PBEsol run on N2 Si1 Sr1(010) surface in P2_1/c, film thickness 7.3 Å finished: average nearest-neighbor distance = 1.889 Å, slab thickness d between the centres of the outermost atoms = 5.846 Å, shortest interatomic contact = 1.641 Å
PBE run on orthorhombic platinum silicide(010) surface, film thickness 3.6 Å finished: E_vac − EF = 5.03 eV; vs experiment: PtSi (Pnma): work function = 5.4 eV (300 K)
r²SCAN+D3(BJ) run on Ga2 Se1 Te1 in P6_3mc, freestanding sheet, 4-layer stack (remark: doubtful) finished: hole conductivity effective mass (directional harmonic mean) = 2.217 mₑ
PBE+D3(BJ) run on Bi1 Sb1 Se2 Te1 in R3m, freestanding sheet, 2-layer stack finished: ionization energy = 5.29 eV